First-principles data

formula; symmetry; case; functional; calculated band gap [eV]
CsRbMgCrH6; No. 156; (10-10)-layered antiferromagnetic order; HSEsol; 2.0
RuZrNbN2; No. 160; -; SG4; 0.0
AsOF; No. 14; -; HSE06+D3(BJ); 5.4
C6H6N4O2; No. 2; -; HSE06+D3; 3.9